## HfZrTiSSe5 (P1, #1)
LAK results
remark: doubtful: it includes the strain energy of another functional's geometry
mixing energy relative to Hf2ZrSSe5 and ZrTi2SSe5 in the Cm structure: 4.789 meV per atom